Simulation summary

r²SCAN run on zinc blende GaN in F-43m, +4.5% shear strain between [110] and [001] finished: wavenumber of the lowest-lying optical phonon at the Brillouin zone centre (negative if imaginary) = 530.7 cm-1, mean high-frequency relative permittivity = 5.534, direction-averaged n(0) = 2.353; vs experiment: unstrained GaN (zinc blende, F-43m): electronic permittivity 5.35 (single crystal, 300 K); unstrained GaN (β, cubic, F-43m): refractive index 2.349 (single crystal, at 500 nm, 298 K)
GGA-PBEsol run on CsKH2S2 in Pm, -1% biaxial strain in the (100) plane finished: wavenumber of the lowest-lying optical phonon at the Brillouin zone centre (negative if imaginary) = 14.75 cm-1, mean high-frequency relative permittivity = 2.984, direction-averaged n(0) = 1.728
HSE run on cubic Gd3ScC in Pm-3m finished: wavenumber of the lowest-lying optical phonon at the Brillouin zone centre (negative if imaginary) = 75.78 cm-1
r²SCAN run on tetragonal Nb3Ru4Cu in I4/mmm finished: wavenumber of the lowest-lying optical phonon at the Brillouin zone centre (negative if imaginary) = 89.21 cm-1
MACE-MPA-0+D3(BJ) (machine-learned potential) run on monoclinic ordered MgBr0.5I1.5 in Pm, +3% uniaxial strain along [010] finished: wavenumber of the lowest-lying optical phonon at the Brillouin zone centre (negative if imaginary) = 61.00 cm-1
GGA-PBEsol run on tetragonal Ti2CO in P4/mmm finished: wavenumber of the lowest-lying optical phonon at the Brillouin zone centre (negative if imaginary) = 246.8 cm-1
GGA-PBEsol run on rhombohedral GaAl3BAs5 in R3m, -1.5% biaxial strain in the (0001) plane finished: wavenumber of the lowest-lying optical phonon at the Brillouin zone centre (negative if imaginary) = 46.74 cm-1
PET-OMat-S+D3(BJ) (machine-learned potential) run on monoclinic ZrTeS4 in P2/m, +3.6% shear strain between [100] and [010] finished: wavenumber of the lowest-lying optical phonon at the Brillouin zone centre (negative if imaginary) = 49.38 cm-1
GGA-PBEsol run on trigonal AcScTeO6 in P312 finished: wavenumber of the lowest-lying optical phonon at the Brillouin zone centre (negative if imaginary) = 89.95 cm-1, mean high-frequency relative permittivity = 3.934, direction-averaged n(0) = 1.983, linear birefringence (e-ray index minus o-ray index) = -0.116
MACE-MPA-0 (machine-learned potential) run on rhombohedral InCuOS in R-3m finished: wavenumber of the lowest-lying optical phonon at the Brillouin zone centre (negative if imaginary) = 39.97 cm-1
MEAM (force field) run on monoclinic V5Ni in P2/m, +1.5% biaxial strain in the (001) plane, other dimensions held finished: wavenumber of the lowest-lying optical phonon at the Brillouin zone centre (negative if imaginary) = 114.5 cm-1
r²SCAN run on tetragonal CdAl2O4 in P-42m finished: wavenumber of the lowest-lying optical phonon at the Brillouin zone centre (negative if imaginary) = 111.8 cm-1, κl,avg (300 K) = 19.30 W/m·K, lattice thermal conductivity perpendicular to the c axis at 300 K = 23.35 W/m·K, lattice thermal conductivity parallel to c (300 K) = 11.20 W/m·K, isotropic average of the lattice thermal conductivity tensor at 300 K in the absence of isotopic disorder = 19.62 W/m·K
GGA-PBEsol run on tetragonal Y4RuNi3 in P4/mmm finished: wavenumber of the lowest-lying optical phonon at the Brillouin zone centre (negative if imaginary) = 52.75 cm-1, ρab (phonon-limited, 300 K) = 13.26 μΩ-cm, phonon-limited electrical resistivity ρc at 300 K = 8.679 μΩ-cm, λep = 0.201, electronic mean free path ℓ at 300 K = 11.89 nm
GGA-PBEsol run on AgInTe2 in I-42d finished: wavenumber of the lowest-lying optical phonon at the Brillouin zone centre (negative if imaginary) = 30.56 cm-1
GGA-PBEsol run on trigonal In6P3NSb2 in P3m1 finished: wavenumber of the lowest-lying optical phonon at the Brillouin zone centre (negative if imaginary) = 23.33 cm-1
r²SCAN run on rhombohedral CaCoPH in R-3m finished: wavenumber of the lowest-lying optical phonon at the Brillouin zone centre (negative if imaginary) = 99.32 cm-1
HSE run on stannite-type CuZn2InS4, +2.4% uniaxial strain along [110] finished: wavenumber of the lowest-lying optical phonon at the Brillouin zone centre (negative if imaginary) = 81.78 cm-1
MACE-MPA-0 (machine-learned potential) run on monoclinic Sr2TlTaO6 in C2/m finished: wavenumber of the lowest-lying optical phonon at the Brillouin zone centre (negative if imaginary) = 50.58 cm-1
SevenNet-0 (machine-learned potential) run on tetragonal ordered K1.5Na0.5Se in P-4m2 finished: wavenumber of the lowest-lying optical phonon at the Brillouin zone centre (negative if imaginary) = 53.37 cm-1
HSE run on monoclinic MgZnP in C2/m finished: wavenumber of the lowest-lying optical phonon at the Brillouin zone centre (negative if imaginary) = 89.79 cm-1
r²SCAN run on rhombohedral Sn2Cd3SSe4 in R3m finished: wavenumber of the lowest-lying optical phonon at the Brillouin zone centre (negative if imaginary) = 31.26 cm-1
r²SCAN run on Sr3TiAl2O9 in P-3m1, -0.5% biaxial strain in the (0001) plane finished: wavenumber of the lowest-lying optical phonon at the Brillouin zone centre (negative if imaginary) = 132.6 cm-1
r²SCAN run on cubic HfScZnGa in F-43m finished: wavenumber of the lowest-lying optical phonon at the Brillouin zone centre (negative if imaginary) = 148.3 cm-1
GGA-PBEsol run on KLi2As in R3m finished: wavenumber of the lowest-lying optical phonon at the Brillouin zone centre (negative if imaginary) = 59.88 cm-1, lattice thermal conductivity perpendicular to the c axis at 300 K = 3.224 W/m·K
r²SCAN run on anatase-type TaNO, +1.5% biaxial strain in the (001) plane, other dimensions held finished: wavenumber of the lowest-lying optical phonon at the Brillouin zone centre (negative if imaginary) = 80.62 cm-1, mean high-frequency relative permittivity = 6.710, direction-averaged n(0) = 2.590
PET-OMat-S (machine-learned potential) run on rhombohedral LaAgNiZn in R3m finished: wavenumber of the lowest-lying optical phonon at the Brillouin zone centre (negative if imaginary) = 90.61 cm-1
r²SCAN run on monoclinic Ag2Tl in Cm, on the lattice of Ag2Al finished: wavenumber of the lowest-lying optical phonon at the Brillouin zone centre (negative if imaginary) = 64.21 cm-1
GGA-PBEsol run on orthorhombic Zn3SSeTe in Imm2 finished: wavenumber of the lowest-lying optical phonon at the Brillouin zone centre (negative if imaginary) = 55.19 cm-1
GGA-PBEsol run on orthorhombic CaAg4P2 in Cmmm, at 10 GPa finished: wavenumber of the lowest-lying optical phonon at the Brillouin zone centre (negative if imaginary) = 87.80 cm-1
GGA-PBEsol run on monoclinic CdZn5SSe5 in Cm, +1.2% shear strain between [001] and [010] finished: wavenumber of the lowest-lying optical phonon at the Brillouin zone centre (negative if imaginary) = 38.01 cm-1
DFT-LDA run on tetragonal TaZnBi in I4/mmm finished: wavenumber of the lowest-lying optical phonon at the Brillouin zone centre (negative if imaginary) = 73.64 cm-1
GGA-PBEsol run on monoclinic NaTlCaS2 in C2/m finished: wavenumber of the lowest-lying optical phonon at the Brillouin zone centre (negative if imaginary) = 19.06 cm-1, mean high-frequency relative permittivity = 6.236, direction-averaged n(0) = 2.497